## Al6P5As [C222]
PBEsol results
longitudinal sound velocity v_l (polycrystalline): 7.441 km/s
transverse acoustic velocity v_T in polycrystalline form: 4.138 km/s
θ_D from the mean sound velocity: 498.0 K

## Eu₂FeH₆ [#225]
PBEsol+SOC results
magnetic moment: 1.5 μB per atom

## BaLa₂O₄ [#227]
r²SCAN+D3(BJ)-ATM results
orientationally averaged effective hole mass (harmonic average): 1.334 mₑ

## AlB₂N₃ [#8]
rev-vdW-DF2 results
wavenumber of the lowest-lying optical phonon at the Brillouin zone centre (negative if imaginary): 153.1 1/cm
Tr(κ_L)/3 at 300 K: 165.8 W/m-K
directionally averaged lattice thermal conductivity at 300 K without isotope scattering: 173.0 W/m-K

## Nb₅MoCN₅ [#156]
r²SCAN results
DOS near E_F (about ±0.4 eV): 0.244 states/eV per atom

## ScGaAlN₃ [#156]
LDA results
orientationally averaged effective hole mass (harmonic average): 0.673 mₑ

## Mg₃Hf₂ZrIr₃In₃ [#44]
PBEsol results
bulk modulus K: 145 GPa

## NiCoS₂ [#115]
rVV10 results
remark: not the ground state
C33: 24.97 GPa
C44: 10.34 GPa
maximum local spin moment: 0.698 μ_B

## AlNbO₄ [#13]
LDA results
remark: doubtful: it includes the strain energy of another functional's geometry
formation energy: -3.2 eV/atom

## Be₂PN₃ [#36]
M06-2X results
theoretical E_g^dir: 9.307 eV

## BaPbCdO2Cl2 [Cm]
r²SCAN results
electron effective mass: 0.89 mₑ

## BaPtSb [#187]
PBEsol results
ρ_ab (phonon-limited, 300 K): 38.56 μΩ cm
e-ph resistivity at 300 K (I ∥ c): 386.9 μΩ cm
EPC constant λ: 0.866
mean free path of electrons at 300 K: 3.364 nm